r²SCAN+U predicts that FeNbO4 in C2/m has a magnetization M of 0.00 μ_B/atom. r²SCAN predicts that Na2Mg2Si2O7 in P-31m has a magnetization M of 0.00 μ_B/atom. r²SCAN gives RuIn2 in P4/mmm a magnetization M of 0.00 μ_B/atom. r²SCAN predicts that Y2P4O13 in C2221 has a magnetization M of 0.00 μ_B/atom. r²SCAN+rVV10 predicts that stannite-type silver zinc tin sulfide has a magnetization M of 0.00 μ_B/atom. r²SCAN predicts that BaCa2Ti2H14 in I4/mmm has a magnetization M of 0.00 μ_B/atom. r²SCAN predicts that Fe3Zn5 in Cmmm has a magnetization M of 0.91 μ_B/atom. r²SCAN predicts that L12 LaPd3 has a magnetization M of 0.00 μ_B/atom. r²SCAN gives cubic Sc2O3 in Ia-3 a magnetization M of 0.00 μ_B/atom. r²SCAN gives TiNb2C3 in C2/c a magnetization M of 0.00 μ_B/atom. r²SCAN predicts that LiCaP in Pnma has a magnetization M of 0.00 μ_B/atom. r²SCAN gives Ti4GeSb2 in I4/mcm (remark: the magnetic order is undecided) a magnetization M of 0.00 μ_B/atom. HSE gives Ba3Sr3Bi2N2 in P63/mmc a magnetization M of 0.00 μ_B/atom. r²SCAN predicts that tetragonal tungsten bronze Ba3Nb5O15 has a magnetization M of 0.00 μ_B/atom. r²SCAN gives Ba3(BO3)As in P63/mmc a magnetization M of 0.00 μ_B/atom. r²SCAN+rVV10 predicts that ZrSe2S in P21/m has a magnetization M of 0.00 μ_B/atom. r²SCAN+rVV10 gives cesium magnesium chloride in P63/mmc a magnetization M of 0.00 μ_B/atom. r²SCAN gives wurtz-stannite Ag2CdSiS4 a magnetization M of 0.00 μ_B/atom. r²SCAN+U gives BaMn2O4 in P21/m a magnetization M of 0.00 μ_B/atom. r²SCAN gives Fe7Ni5 in P4/mmm a magnetization M of 1.92 μ_B/atom. r²SCAN+U+rVV10 gives brucite-type ferrous hydroxide a magnetization M of 0.00 μ_B/atom. HSE predicts that Ba3NiO4 in Pnnm has a magnetization M of 0.25 μ_B/atom. r²SCAN gives TiNiSi-type MnNiGe (remark: the magnetic order is undecided) a magnetization M of 1.11 μ_B/atom. r²SCAN gives SrCo4B4 in P42/n a magnetization M of 0.22 μ_B/atom.